First-principles data

According to PBEsol, a single H adatom on Ru(0001) (remark: not checked against measurements) has an Eb of the adatom relative to the free atom (negative = bound) of -3.140 eV.
According to ωB97M-V//ωB97X-D3(BJ), gaseous ZrMe2⁻ (doublet, anion of: dimethylzirconium) has an electronic energy of the S = 3/2 state relative to the S = 1/2 state of 0.48 eV.
According to r²SCAN+rVV10, a surface Ni atom (bonded to 4 Si, and to O of the adsorbate; level with the adsorbate-free surface's top heavy atom) beside reacted O3 (split into O (on Si) and 2 × O (on Ni and Si)) on pristine NiSi(010) in the Pnma setting with b as the smallest lattice parameter (coverage 0.89 per nm²) (remark: the thin slab distorts; the surface is metastable, as it has a lower form; other products may be lower) has a d_min(Ni–Si) of 2.20 Å, a distance from Ni to its farthest bonded Si neighbor of 2.48 Å and a Ni–O bond length to the adsorbate of 2.15 Å.
At the HSE06 on r²SCAN geometries level, an O atom (bonded to 4 In; 2.72 Å from the defect) at an O vacancy (charge 0; the missing O was bonded to 4 In; nearest metals In at 1.6 Å, In at 1.8 Å, In at 2.4 Å, In at 2.5 Å and In at 3.7 Å) in glassy In2O3 (remark: such values missed their lab check; a learned potential made the glass) shows a nuclear quadrupole coupling constant C_Q of ¹⁷O of -4.35 MHz.